r²SCAN with spin–orbit coupling predicts that C10H16Br4Se (C2/c) has a hole-band spin splitting of 0.00 meV, a spin-splitting parameter α of the valence band of 0.00 eV Å, a conduction-band spin splitting of 0.00 meV and a k-linear conduction-band spin-splitting coefficient of 0.00 eV Å.

r²SCAN with spin–orbit coupling gives Ta3TeI4Br3 (No. 156) a hole-band spin splitting of 10 meV, a spin-splitting parameter α of the valence band of 0.14 eV Å and a conduction-band spin splitting of 25 meV.

r²SCAN with spin–orbit coupling gives Ba2YNbO6 (Pn-3) a hole-band spin splitting of 0.00 meV, a spin-splitting parameter α of the valence band of 0.00 eV Å, a conduction-band spin splitting of 0.00 meV and a k-linear conduction-band spin-splitting coefficient of 0.00 eV Å.

r²SCAN with spin–orbit coupling gives BaSr2PbF8 (No. 139) a hole-band spin splitting of 0.00 meV, a spin-splitting parameter α of the valence band of 0.00 eV Å, a conduction-band spin splitting of 0.00 meV and a k-linear conduction-band spin-splitting coefficient of 0.00 eV Å.

r²SCAN with spin–orbit coupling predicts that CsAg2YCl6 (R3) has a hole-band spin splitting of 53 meV and a conduction-band spin splitting of 0.00 meV.

r²SCAN with spin–orbit coupling gives P-AuBr a hole-band spin splitting of 0.00 meV, a spin-splitting parameter α of the valence band of 0.00 eV Å, a conduction-band spin splitting of 0.00 meV and a k-linear conduction-band spin-splitting coefficient of 0.00 eV Å.

r²SCAN with spin–orbit coupling predicts that Li3PdSc3O8 (No. 166) has a hole-band spin splitting of 0.00 meV, a spin-splitting parameter α of the valence band of 0.00 eV Å, a conduction-band spin splitting of 0.00 meV and a k-linear conduction-band spin-splitting coefficient of 0.00 eV Å.

r²SCAN with spin–orbit coupling predicts that H2SO4 (No. 15) has a hole-band spin splitting of 0.00 meV, a spin-splitting parameter α of the valence band of 0.00 eV Å, a conduction-band spin splitting of 0.00 meV and a k-linear conduction-band spin-splitting coefficient of 0.00 eV Å.